DFT results

With optB88-vdW, we obtain for hexagonal Ge2Sb2Te5 in P-3m1 (-1% uniaxial strain along [11-20]) a hole mass (harmonic mean over directions) of 0.086 m_e, an energy relative to the unstrained cell of 0.605 meV/atom and a uniaxial stress, positive in tension of -0.587 GPa. With r²SCAN, we obtain for Zn2Hg2S3Se in #156 a hole mass (harmonic mean over directions) of 0.239 m_e, a shear modulus (Hill average) of 21.02 GPa, a Young's modulus (Hill average) of 56.76 GPa, an elastic constant C11 of 88.64 GPa and an elastic constant C12 of 48.64 GPa. With GGA-PBE, we obtain for ordered Sn0.25Si0.75O2 in #42 (remark: doubtful) a hole mass (harmonic mean over directions) of 2.020 m_e. Calculations on Sc3In3AlN7 in Cm (+2% biaxial strain in the (001) plane) with GGA-PBEsol yield a hole mass (harmonic mean over directions) of 0.754 m_e, an energy relative to the unstrained cell of 11.34 meV/atom and a mean in-plane stress, positive in tension of 8.016 GPa.